Computed values

| Crystal | Symmetry | System | Method | Lattice thermal conductivity within one 100 nm grain (a) [W/(m K)] | Lattice thermal conductivity within one 100 nm grain (b) [W/(m K)] | Lattice thermal conductivity within one 100 nm grain (c) [W/(m K)] |
|---|---|---|---|---|---|---|
| Mn3Si2Te6 | P-31c | at 300 K | r2SCAN+rVV10 | 1.2 | 1.2 | 0.78 |
| tetragonal AuGaSe$_2$ | #84 | for T = 300 K | r2SCAN+rVV10 | 1.3 | 1.3 | 2.9 |
| monoclinic BaCu(TeO$_3$)$_2$ | #15 | for T = 300 K | DFT-r2SCAN | 1.1 | 1.9 | 1.5 |
| trigonal LaFeTeO$_6$ | #163 | for T = 300 K | r2SCAN+U | 4.7 | 4.7 | 3.8 |
| Dy-211 (BaDy$_2$CuO$_5$) | - | for T = 600 K | DFT-r2SCAN | 1.9 | 2.2 | 1.6 |
| rhombohedral Sr$_3$YbRhO$_6$ | #167 | for T = 300 K | DFT-r2SCAN | 3.0 | 3.0 | 5.3 |
| monoclinic BiP$_3$O$_9$ | #14 | for T = 600 K | DFT-r2SCAN | 0.89 | 1.2 | 0.88 |
| tetragonal BaGaAlSe$_4$ | #125 | for T = 300 K | r2SCAN+rVV10 | 1.3 | 1.3 | 3.3 |
| Ca5CoO6 | C2/m | at 300 K | r2SCAN+U | 2.9 | 2.6 | 2.8 |
| W3MoTe6Se2 | P-6m2 | at 300 K | r2SCAN+rVV10 | 14 | 14 | 0.34 |
| rhombohedral K$_3$CuS$_2$ | #167 | for T = 300 K | r2SCAN+rVV10 | 1.2 | 1.2 | 1.6 |
| monoclinic Li$_2$NiO$_3$ | #12 | for T = 600 K | r2SCAN+U | 5.8 | 5.7 | 3.4 |
| trigonal Ca$_2$GeBr$_6$ | #162 | for T = 300 K | r2SCAN+rVV10 | 1.5 | 1.5 | 0.41 |
| Pr3AsS5Cl2 | Cc | at 600 K | DFT-r2SCAN | 0.52 | 0.55 | 0.66 |
| orthorhombic CuAsTe$_3$ | #36 | for T = 300 K | r2SCAN+rVV10 | 1.2 | 0.48 | 0.55 |
| rhombohedral ScAl(BO$_3$)$_2$ | #148 | for T = 600 K | DFT-r2SCAN | 8.5 | 8.5 | 6.7 |
| tetragonal TbBi$_2$O$_4$Br | #123 | for T = 300 K | DFT-r2SCAN | 7.0 | 7.0 | 0.84 |
| monoclinic Ga$_2$TeSe$_2$ | #9 | for T = 300 K | r2SCAN+rVV10 | 1.7 | 1.4 | 2.2 |
| rhombohedral K$_2$Mn$_3$(HPO$_3$)$_4$ | #166 | for T = 300 K | r2SCAN+U | 2.6 | 2.6 | 1.7 |
| beta-YF3-type GdF$_3$ | - | for T = 300 K | DFT-r2SCAN | 3.4 | 3.3 | 2.6 |
| monoclinic BiI$_2$Br | #12 | for T = 300 K | r2SCAN+rVV10 | 0.53 | 0.46 | 0.31 |
| rutile NiF$_2$ | - | for T = 600 K | r2SCAN+U | 5.4 | 5.4 | 9.2 |
| monoclinic VS$_3$ | #11 | for T = 600 K | r2SCAN+rVV10 | 3.4 | 4.8 | 0.51 |
| orthorhombic RbCaBr$_3$ | #62 | for T = 300 K | r2SCAN+rVV10 | 0.65 | 0.66 | 0.56 |